Simulation summary

MoRu4Al3 (Cmmm), Cmmm-type order, 42% pairs of dissimilar atoms by PET-MAD-S 1.6 (machine-learned potential) → shear modulus (VRH average) 107.4 GPa, Hill Young's modulus E_H 275.0 GPa, highest Γ-point phonon frequency of the simulation cell 368.8 cm-1, total energy with respect to the I4/mmm-ordered phase 13.29 meV per atom, ν (Hill average) 0.280, polycrystalline longitudinal sound velocity 6.315 km/s
NbZrW2C4 (Imma), Imma-type order, 62% pairs of dissimilar atoms by MACE-MPA-0 (machine-learned potential) → shear modulus (VRH average) 173.5 GPa, Hill Young's modulus E_H 447.3 GPa, highest Γ-point phonon frequency of the simulation cell 709.0 cm-1, total energy with respect to the P2/m-ordered phase 62.71 meV per atom, ν (Hill average) 0.289, polycrystalline longitudinal sound velocity 7.269 km/s
Ti3MoAl2 (P-3m1) by EAM (force field) → shear modulus (VRH average) 30.71 GPa, Hill Young's modulus E_H 83.86 GPa, second-order elastic constant C11 165.7 GPa, second-order elastic constant C12 79.59 GPa, second-order elastic constant C13 64.54 GPa, second-order elastic constant C33 184.6 GPa
Zr4Si2CN (P-3m1) by MACE-MPA-0 (machine-learned potential) → shear modulus (VRH average) 87.21 GPa, Hill Young's modulus E_H 218.8 GPa, second-order elastic constant C11 252.7 GPa, second-order elastic constant C12 100.0 GPa, second-order elastic constant C13 102.2 GPa, second-order elastic constant C33 224.9 GPa
ScSeF (P6_3mc) by PET-MAD-S 1.6 (machine-learned potential) → shear modulus (VRH average) 45.50 GPa, Hill Young's modulus E_H 114.6 GPa, second-order elastic constant C11 144.0 GPa, second-order elastic constant C12 55.73 GPa, second-order elastic constant C13 43.23 GPa, second-order elastic constant C33 144.4 GPa
C8H14O6Se2 (P-1) by rVV10 → shear modulus (VRH average) 6.96 GPa, Hill Young's modulus E_H 18.49 GPa, ν (Hill average) 0.328
SrAuBi (P6_3/mmc) by WC → shear modulus (VRH average) 24.80 GPa, Hill Young's modulus E_H 63.46 GPa, second-order elastic constant C11 118.1 GPa, second-order elastic constant C12 62.52 GPa, second-order elastic constant C13 19.72 GPa, second-order elastic constant C33 50.86 GPa
ordered Nb2In0.5Ga0.5C (P-6m2) by PET-MAD-S 1.6 (machine-learned potential) → shear modulus (VRH average) 85.57 GPa, Hill Young's modulus E_H 215.4 GPa, second-order elastic constant C11 245.9 GPa, second-order elastic constant C12 86.03 GPa, second-order elastic constant C13 103.7 GPa, second-order elastic constant C33 262.9 GPa
Pt3Ag2Cu2 (C2/m) by MACE-MPA-0 (machine-learned potential) → shear modulus (VRH average) 45.28 GPa, Hill Young's modulus E_H 123.0 GPa, ν (Hill average) 0.358, polycrystalline longitudinal sound velocity 3.775 km/s, isotropic aggregate V_S 1.776 km/s, Debye temperature from elastic constants 239.5 K
NiSi (P4/mmm) by CHGNet 0.3.0 (machine-learned potential) → shear modulus (VRH average) 41.45 GPa, Hill Young's modulus E_H 115.2 GPa, second-order elastic constant C11 214.2 GPa, second-order elastic constant C12 138.3 GPa, second-order elastic constant C13 153.0 GPa, second-order elastic constant C33 252.4 GPa [experiment: NiSi (Pnma): Young's modulus 132 GPa (average for polycrystalline thin film)]
Ba2FeIr4Ge3 (P-4m2) by PET-OMat-S (machine-learned potential) → shear modulus (VRH average) 42.88 GPa, Hill Young's modulus E_H 113.0 GPa, second-order elastic constant C11 157.8 GPa, second-order elastic constant C12 85.25 GPa, second-order elastic constant C13 81.41 GPa, second-order elastic constant C33 127.1 GPa
PtAg3 (I4/mmm) by PET-OMat-S (machine-learned potential) → shear modulus (VRH average) 33.88 GPa, Hill Young's modulus E_H 92.87 GPa, second-order elastic constant C11 146.7 GPa, second-order elastic constant C12 101.4 GPa, second-order elastic constant C13 109.4 GPa, second-order elastic constant C33 141.6 GPa